DFT results

monoclinic Ca2BiScO6 (P21/c) was studied in strained cells' stresses (r²SCAN), where its longitudinal modulus CL as entered in AMSET equals 253 GPa. MgHgCd2S4 (I-42m) was studied in strained cells' stresses (r²SCAN+rVV10), where its longitudinal modulus CL as entered in AMSET equals 84 GPa. orthorhombic Ba3Sc(CO3)F7 (Cmcm) was studied in strained cells' stresses (r²SCAN), where its longitudinal modulus CL as entered in AMSET equals 94 GPa. Within strained cells' stresses (r²SCAN+rVV10), tetragonal Sr4BiNTe (P4/nmm) (temperature: 600, carriers: holes, doping: 19) is found to have a longitudinal modulus CL as entered in AMSET of 73 GPa.